Simulation summary

crystal, symmetry, case, method, remark, result
AuBiOS, "Cmme, orthorhombic", -, GAM, -, average volume per atom 20 Å^3/atom
LaNiSnGe2, "I4mm, tetragonal", -, WC, doubtful: it includes the strain energy of another functional's geometry, formation energy from the elements -0.6 eV atom⁻¹
Cu2GeAs2, "I-42d, tetragonal", -, r²SCAN, -, average volume per atom 19 Å^3/atom
CdHgZn3Se5, R3m, -, HSE, doubtful: it includes the strain energy of another functional's geometry, formation energy from the elements -0.7 eV atom⁻¹
Ta4TiPt3, "Cmmm, orthorhombic", -, GAM, -, formation energy from the elements -0.3 eV atom⁻¹
C10H5F5Fe, P21/m, -, SOGGA11-X, -, computed smallest direct gap 7.074 eV
Cd4Se3Te, Cm, +2.4% biaxial strain in the (100) plane, GGA-PBEsol, -, conduction-band effective mass 0.04 m_0
In8Pb2AsP3, Pm, -, GGA-PBEsol, -, lowest q = 0 optical phonon frequency ν_opt (minus sign if imaginary) 31.26 cm-1
Ti2Au2AlIn, "P-4m2, tetragonal", -, r2SCAN+rVV10, -, formation energy from the elements -0.4 eV atom⁻¹
La3Au3Bi4, "I-43d, cubic", -, MACE-MPA-0 (machine-learned potential), -, average volume per atom 29 Å^3/atom
LaPtO4, "P-1, triclinic", at the lattice parameters of LaNiO4, GGA-PBEsol, -, mean density of states in a window of roughly ±0.2 eV centred on EF 0.572 states/eV per atom
Pb5Sn2S7, "Immm, orthorhombic", -, r²SCAN, doubtful: the gap is so narrow that the bands may be inverted, directionally averaged hole effective mass (harmonic mean) 0.100 m_0
CaNi2AlAs, "I-4m2, tetragonal", -, MACE-MPA-0 (machine-learned potential), -, formation energy from the elements -0.5 eV atom⁻¹
LaRhNiSnSb, "P4/nmm, tetragonal", -, BEEF-vdW, -, average volume per atom 21 Å^3/atom
Pd3Si4, "R-3m, rhombohedral", -1.2% (0001) biaxial strain, r²SCAN, -, average volume per atom 16 Å^3/atom
Sr2Pt3CuSn4, "P-4m2, tetragonal", -, SOGGA, -, mean density of states in a window of roughly ±0.2 eV centred on EF 0.425 states/eV per atom